Simulation summary

formula  symmetry  case  method  remark  defect formation energy [eV]
TaW2Mo5  I4/mmm  neutral Mo-on-W antisite, 32-atom cell, from the pure elements  r²SCAN  -  0.03
tetragonal Ba2AgSbO6  I4/m, no. 87  neutral missing antimony atom, relative to the pure elements, supercell of 50 atoms  r²SCAN  -  10.39
triclinic SrPd2Bi2  P-1, no. 2  neutral antisite strontium on the bismuth sublattice (4-fold site), relative to the pure elements, supercell of 30 atoms  HSE  doubtful: it includes the strain energy of another functional's geometry  -0.31
monoclinic MgZnSiO4  C2/m, no. 12  neutral missing magnesium atom (site 1 of 2), relative to the pure elements, supercell of 28 atoms  GGA-PBEsol  -  8.19
Mo2Ru4CuAl  R-3m  neutral Ru vacancy (8-fold site), 32-atom cell, from the pure elements  r2SCAN+SOC  doubtful: it includes the strain energy of another functional's geometry  1.90
rhombohedral Mn3WO6  R-3, no. 148  neutral missing tungsten atom (site 2 of 2), relative to the pure elements, supercell of 40 atoms  HSE  not the ground state; doubtful: it includes the strain energy of another functional's geometry  7.38
orthorhombic Ru3Co3Ge2Si4  Amm2, no. 38  neutral antisite cobalt on the germanium sublattice, relative to the pure elements, supercell of 36 atoms  GGA-PBEsol  -  -0.05
monoclinic Ni3Cu  C2/m, no. 12  neutral antisite copper on the nickel sublattice (next to 3 Cu and 9 Ni), Cu-rich case, periodic cell with 36 atoms  GGA-PBEsol  -  0.11
rhombohedral Ge5Si2  R3m, no. 160  neutral missing germanium atom (site 3 of 10), Si-rich case, periodic cell with 42 atoms  r²SCAN  doubtful: a label or description may not fit the structure that was computed  2.79
tetragonal Sc3Rh2Al  P4/mmm, no. 123  neutral missing rhodium atom, relative to the pure elements, supercell of 24 atoms  r²SCAN  -  2.65
ScPd6Sb  P4/mmm  neutral O interstitial, 32-atom cell, from the pure elements  r²SCAN  -  0.10
orthorhombic Ni5CuGe2  Pbam, no. 55  neutral antisite nickel on the copper sublattice, relative to the pure elements, supercell of 32 atoms  vdW-DF2  doubtful: it includes the strain energy of another functional's geometry  -0.63
Sc4O5  I4/m  neutral O vacancy (5-fold site), 36-atom cell, Sc-rich  GGA-PBEsol  -  0.64
triclinic Sn3Ge3Se2Te4  P1, no. 1  neutral missing tellurium atom (site 3 of 4), relative to the pure elements, supercell of 24 atoms  HSE  doubtful: it includes the strain energy of another functional's geometry  2.07
hexagonal Zr4GaGeC2  P-6m2, no. 187  neutral interstitial zirconium, relative to the pure elements, supercell of 32 atoms  BEEF-vdW  doubtful: it includes the strain energy of another functional's geometry  1.50
Y3CoNi2  P4/mmm  neutral Co-on-Y antisite (next to 8 Ni), 24-atom cell, from the pure elements  BEEF-vdW  doubtful: it includes the strain energy of another functional's geometry  1.82